According to MACE-MPA-0 (machine-learned potential), Ga2BiSbO8 [Immm] has a shear modulus (Hill average) of 79.89 GPa, a Young's modulus (Hill average) of 206.9 GPa, a Poisson's ratio (Hill average) of 0.295, a longitudinal speed of sound in a polycrystal of 6.256 km/s, a transverse speed of sound in a polycrystal of 3.374 km/s and an elastic Debye temperature of 492.6 K.